Simulation summary

Ni substituting for Pt next to a Se vacancy in free-standing monolayer 1T-PtSe2 / HSE06 hybrid DFT (remark: such sites, shapes and spins missed their lab check) / net Bader charge of Ni in the -1 charge state 0.60 e / nearest-neighbour Ni–Se distance in charge state -2 2.48 Å / net Bader charge of Ni in the -2 charge state 0.73 e